Simulation summary

r²SCAN run on Ga₂RuTh [P2₁/m] finished: resistivity times mean free path along worst axis = 33.9 ×10⁻¹⁶ Ω m²
r²SCAN run on MoW₂Nb [Immm] finished: resistivity times mean free path along worst axis = 10.6 ×10⁻¹⁶ Ω m²
r²SCAN+rVV10 run on Ca4Pt [Cmce] finished: resistivity times mean free path along worst axis = 34.2 ×10⁻¹⁶ Ω m²
r²SCAN run on AlTiHf₂ [P4/mmm] finished: resistivity times mean free path along worst axis = 18.5 ×10⁻¹⁶ Ω m²
r²SCAN run on Zn₂Au₇Ag [I4/mmm] finished: resistivity times mean free path along worst axis = 12.3 ×10⁻¹⁶ Ω m²
r²SCAN run on Ta₆CaC₃S₆ [C2/m] finished: resistivity times mean free path along worst axis = 833 ×10⁻¹⁶ Ω m²
r²SCAN run on Cu5AuGe [Cmmm] finished: resistivity times mean free path along worst axis = 12.2 ×10⁻¹⁶ Ω m²
r²SCAN run on Pd₂Fe [Immm] finished: resistivity times mean free path along worst axis = 14.2 ×10⁻¹⁶ Ω m², spin polarisation of current = 46 %
r²SCAN run on Ca3ScSe4 [P4/mmm] finished: resistivity times mean free path along worst axis = 89.2 ×10⁻¹⁶ Ω m²
r²SCAN run on PtPd₃Ca₄ [P4/mmm] finished: resistivity times mean free path along worst axis = 24.3 ×10⁻¹⁶ Ω m²
r²SCAN run on Ba2Ag3Zn4Al [P-4m2] finished: resistivity times mean free path along worst axis = 30.3 ×10⁻¹⁶ Ω m²
r²SCAN run on Rh₂Ni₂La₃Si₄ [Immm] finished: resistivity times mean free path along worst axis = 35.8 ×10⁻¹⁶ Ω m²